Calculated properties

crystal & symmetry & case & functional & remark & result \\
\hline
gas-phase reaction RhCl(CO)$_2$ + HBr → RhBr(CO)$_2$ + HCl & - & - & collision-limit rate theory on r2SCAN-D4//ωB97X-D3(BJ) & the same calculation in ωB97M-V missed its lab check on rates; no saddle was found, and the real rate may be far lower & log10 rate constant (upper bound, cm3 molecule-1 s-1, 100 °C, high-P limit) -9.5; log10 rate constant (upper bound, cm3 molecule-1 s-1, 200 °C, high-P limit) -9.5; log10 rate constant (upper bound, cm3 molecule-1 s-1, 300 °C, high-P limit) -9.5; log10 rate constant (upper bound, cm3 molecule-1 s-1, 400 °C, high-P limit) -9.4 \\
trigonal Cu$_2$Al$_3$ & P$\bar{3}$m1 & isolated [0001] nanowire with a diameter of 1.09 nm, made, 32-atom Al$_{19}$Cu$_{13}$ repeat unit & PBEsol on rescaled r2SCAN geometries & - & DOS at E$_F$ 0.298 states/(eV atom) \\